DFT results

Calculations on Ca2Zn3Al (Cm) with DFT-r2SCAN yield a mean distance from the Ca site to its 16 nearest neighbours of 3.358 Å.
Calculations on CaZn2Ge2 (calcium zinc germanide) (C2/m) with DFT-r2SCAN yield a mean distance from the Ca site to its 16 nearest neighbours of 3.326 Å.